DFT results

formula	space group	system	method	calculated band gap [eV]
MoRuCo₄	F4̄3m	-	PBEsol+DMFT	0.00
ordered Ba₁.₅Sr₀.₅MgSi₂O₇	Cm	+3% [010] uniaxial strain	DFT (r2SCAN)	5.03